crystal	case	functional	remark	total reaction energy per atom removed [eV]
MgCl₂(101̄4) surface	reaction Mg* + 2 Cl* + NH3(g) → Mg vacancy + MgCl(NH2)(g) + HCl(g) at a top Mg atom (originally bonded to 5 Cl), 1.56 nm² cell	HSE06-D3(BJ)//r2SCAN+rVV10	r2SCAN+rVV10 missed its lab check on which materials etch	4.99
NiCl₂(101̄4) surface	reaction Ni* + 2 Cl* + 2 HNMe2(g) → Ni vacancy + Ni(NMe2)2(g) + 2 HCl(g) at a top Ni atom (originally bonded to 5 Cl), 1.44 nm² cell	rev-vdW-DF2//r2SCAN+rVV10	r2SCAN+rVV10 missed its lab check on which materials etch; its electronic state is in doubt	3.77
amorphous-phase Al₂O₃, θ(F) = 7.2 nm⁻²	reaction Al* + 3 F* + 3 Si(CH3)3(OCH3)(g) → Al vacancy + Al(OCH3)3(g) + 3 SiF(CH3)3(g) at a top Al atom (originally bonded to 2 O and 2 F), 1.11 nm² cell	ωB97M-V//r2SCAN+rVV10	r2SCAN+rVV10 missed its lab check on which materials etch; one patch of a glass that a learned potential made; the surface is metastable, as it has a lower form	3.11
AlF₃ in the amorphous phase	reaction Al* + 3 F* + 2 SiBr4(g) → Al vacancy + AlFBr2(g) + 2 SiFBr3(g) at a top Al atom (originally bonded to 5 F), 1.39 nm² cell	r2SCAN+rVV10	this method missed its lab check on which materials etch; one site of one small amorphous model	3.73